Task: estimate the rev-vdW-DF2 result for PF₂* → PF* + F* on Rh(100) (remark: this method missed its lab check).
Answer: transition-state energy relative to the adsorbed reactant 0.43 eV

Task: estimate the optB88-vdW//rev-vdW-DF2 result for SiBr₃(ads) → SiBr₂(ads) + Br(ads) on tetragonal MoSi₂(110) (Mo/Si termination) (remark: the same calculation in rev-vdW-DF2 missed its lab check).
Answer: transition-state energy relative to the adsorbed reactant 0.10 eV

Q: What does rev-vdW-DF2 give for the reaction Ru(dmbd)(CO)3* → Ru(dmbd)(CO)2* + CO* on Ru(10-15) precovered with 5.9 O per nm² (1.69 nm² cell, dmbd: 2,3-dimethylbutadiene) (remark: this method missed its lab check on clean surfaces' barriers; the search may have missed a lower arrangement of the layer)?
A: The transition-state energy relative to the adsorbed reactant is 0.10 eV and the apparent activation barrier, referenced to the gas-phase reactant is -3.14 eV.

Q: What does rev-vdW-DF2 give for the reaction N2O* → NO* + N* on Mo(110) precovered with 1.1 PhMe per nm² (1.75 nm² cell) (remark: this method missed its lab check on clean surfaces' barriers; an adsorbed state may be short-lived; it may split as it lands; the top lies below the separated reactants or products)?
A: The transition-state energy relative to the adsorbed reactant is -0.06 eV.

Task: estimate the optB88-vdW//rev-vdW-DF2 result for the reaction Ir(EtCp)(cod)* → Ir(cyclo[C(CHCH3)CHCHCHCH])(cod)* + H* on Ir(211) precovered with 1.1 (EtCp) per nm² (1.82 nm² cell, cod: 1,5-cyclooctadiene) (remark: the same calculation in rev-vdW-DF2 missed its lab check on clean surfaces' barriers; the layer rearranges into a higher form than its reference, and a lower one may exist; an adsorbate's ring lies on the surface, and has nearly left its metal; the search may have missed a lower arrangement of the layer).
Answer: transition-state energy relative to the adsorbed reactant 0.83 eV

Q: What does rev-vdW-DF2 give for the reaction Cu(hfac)(vtms)* → Cu(hfac)* + vtms* on Al-terminated θ-CuAl2(001) precovered with 13.7 H per nm² (1.83 nm² cell, hfac: hexafluoroacetylacetonate, vtms: vinyltrimethylsilane, SiC5H12) (remark: this method missed its lab check on clean surfaces' barriers; the surface itself rearranges; the layer rearranges into a higher form than its reference, and a lower one may exist; it may split as it lands; the barrier may be far too high, as the path may not begin at the reactant's lowest pose; the saddle has no imaginary mode on a rigid slab; may include a further rebuilding of the surface; further bonds break past the saddle)?
A: The transition-state energy relative to the adsorbed reactant is 1.34 eV.

Q: What does r²SCAN+rVV10//rev-vdW-DF2 give for the reaction CH2N* → CH2* + N* on Al/Cu-terminated η2-CuAl(001) (axes b < c < a) (remark: the same calculation in rev-vdW-DF2 missed its lab check; a structure isn't fully relaxed)?
A: The transition-state energy relative to the adsorbed reactant is 1.73 eV.

Q: What does r²SCAN+rVV10//rev-vdW-DF2 give for the reaction Ni(CH3C(O)CHC(CH2)O)* → Ni* + CH3C(O)CHC(CH2)O* on Ni/Si-terminated NiSi(010) (axes b < a < c) (remark: the same calculation in rev-vdW-DF2 missed its lab check)?
A: The transition-state energy relative to the adsorbed reactant is 0.30 eV.

Task: estimate the r²SCAN+rVV10//rev-vdW-DF2 result for the reaction Al(CH3CH(CH2)CH3)F2* → AlF2* + CH3CH(CH2)CH3* on Al-terminated Ni2Al3(10-11) (remark: the same calculation in rev-vdW-DF2 missed its lab check).
Answer: transition-state energy relative to the adsorbed reactant 0.69 eV and apparent activation barrier, referenced to the gas-phase reactant -2.00 eV

Q: What does r²SCAN+rVV10//rev-vdW-DF2 give for HCOOH* → HCOO* + H* on Pt(111) (remark: the same calculation in rev-vdW-DF2 missed its lab check)?
A: The transition-state energy relative to the adsorbed reactant is 0.50 eV and the apparent activation barrier, referenced to the gas-phase reactant is -0.32 eV.

Task: estimate the RPBE//rev-vdW-DF2 result for Co(CH₂CCH₂)(CO)* dissociation into Co(CO)* and CH₂CCH₂* on Co(0001) (remark: the saddle has no imaginary mode on a rigid slab).
Answer: transition-state energy relative to the adsorbed reactant 0.56 eV

Task: estimate the RPBE//rev-vdW-DF2 result for the reaction Sc(MeCp)3* → Sc(cyclo[C(CH2)CHCHCHCH])(MeCp)2* + H* on Al/Sc-terminated Al3Sc(111) precovered with 6.9 CH3 per nm² (lateral cell area: 2.03 nm²) (remark: the surface itself rearranges; the layer rearranges into a higher form than its reference, and a lower one may exist; the reactant is unbound in this method, so this means little).
Answer: transition-state energy relative to the adsorbed reactant 2.51 eV

Q: What does rev-vdW-DF2 give for the formation of Al(N(CH₃)₂)(Cp)* and N(CH₃)₂* from Al(N(CH₃)₂)2(Cp)* on RuAl(110) terminated by both Al and Ru atoms (remark: this method missed its lab check; an adsorbate's ring lies on the surface, and has nearly left its metal)?
A: The transition-state energy relative to the adsorbed reactant is 1.23 eV.

Task: estimate the r²SCAN+rVV10//rev-vdW-DF2 result for SiHCH₃(ads) → CH₃(ads) + SiH(ads) on mixed-terminated (Co/Si) CoSi₂(110) (remark: the same calculation in rev-vdW-DF2 missed its lab check).
Answer: transition-state energy relative to the adsorbed reactant 1.03 eV

Q: What does optB88-vdW//rev-vdW-DF2 give for the reaction Ta(N(CH3)2)5* → Ta(N(CH3)2)4* + N(CH3)2* on N-terminated ε-TaN(10-11) (remark: the same calculation in rev-vdW-DF2 missed its lab check)?
A: The transition-state energy relative to the adsorbed reactant is 0.16 eV and the apparent activation barrier, referenced to the gas-phase reactant is -2.68 eV.

Task: estimate the r²SCAN+rVV10//rev-vdW-DF2 result for the reaction Hf(MeCp)(CH3)* → Hf(MeCp)* + CH3* on Hf/N-terminated HfN(100) (remark: the same calculation in rev-vdW-DF2 missed its lab check).
Answer: transition-state energy relative to the adsorbed reactant 1.18 eV

Task: estimate the RPBE//rev-vdW-DF2 result for the formation of Al* and H* from AlH* on a NiAl(100) slab with Al termination.
Answer: transition-state energy relative to the adsorbed reactant 0.58 eV

Q: What does rev-vdW-DF2 give for Si₃H₈* → SiH₃SiH₂SiH₂* + H* on Co/Si-terminated CoSi(100) with 4.3 preadsorbed PF₃ per nm² (lateral cell area: 1.17 nm²) (remark: this method missed its lab check on clean surfaces' barriers)?
A: The transition-state energy relative to the adsorbed reactant is 0.12 eV and the apparent activation barrier, referenced to the gas-phase reactant is -1.06 eV.

Q: What does r²SCAN+rVV10//rev-vdW-DF2 give for the dissociation of adsorbed SiCl₄ into adsorbed SiCl₃ and Cl on the Si-terminated C54-TiSi₂(111) surface precovered with 3.7 N(CH₃)₂/nm² (lateral cell area: 1.36 nm²) (remark: the same calculation in rev-vdW-DF2 missed its lab check on clean surfaces' barriers; the barrier may be too high, as the path starts above the reactants' lowest state)?
A: The transition-state energy relative to the adsorbed reactant is 1.42 eV, the apparent activation barrier, referenced to the gas-phase reactant is 1.05 eV and the TS energy shift, covered minus clean surface, gas-referenced is 0.69 eV.

Q: What does optB88-vdW//rev-vdW-DF2 give for the elementary step SiHCl₃* → SiHCl₂* + Cl* on the Si termination of TaSi₂(101̄2) at 17.7 nm⁻² Ta precoverage (lateral cell area: 1.53 nm²) (remark: the same calculation in rev-vdW-DF2 missed its lab check on clean surfaces' barriers; an adsorbed state may be short-lived; it may split as it lands; the layer has a lower arrangement that the search missed; the saddle is mainly another motion than the bond's breaking; further bonds break past the saddle)?
A: The transition-state energy relative to the adsorbed reactant is 0.04 eV.

Task: estimate the r²SCAN+rVV10//rev-vdW-DF2 result for the reaction SiH2I2* → SiH2I* + I* on Ni-terminated δ-Ni2Si(100) (axes b < a < c) precovered with 5.7 I per nm² (lateral cell area: 1.05 nm²) (remark: the same calculation in rev-vdW-DF2 missed its lab check on clean surfaces' barriers; an adsorbed state may be short-lived; a lower path, on which other bonds change too, may exist).
Answer: transition-state energy relative to the adsorbed reactant 0.66 eV and reverse activation energy relative to the separately adsorbed products 1.24 eV

Q: What does optB88-vdW//rev-vdW-DF2 give for the process Mo(NH)I₃(a) → Mo(HI)NI₂(a) on a β-Mo₂N(001) slab terminated by Mo/N (remark: the same calculation in rev-vdW-DF2 missed its lab check; the program warned about an electronic state; only an estimate, as no saddle converged)?
A: The transition-state energy relative to the adsorbed reactant is 2.58 eV.

Q: What does RPBE//rev-vdW-DF2 give for the reaction Ti(CH3CH(CH3)O)* → Ti(CH3C(CH3)O)* + H* on Si/Ti-terminated Ti5Si3(0001) (remark: the program warned about an electronic state)?
A: The transition-state energy relative to the adsorbed reactant is 0.60 eV.

Task: estimate the r²SCAN+rVV10//rev-vdW-DF2 result for the reaction CH2C* → CH2* + C* on Al-terminated D023-ZrAl3(110) (remark: the same calculation in rev-vdW-DF2 missed its lab check).
Answer: transition-state energy relative to the adsorbed reactant 1.64 eV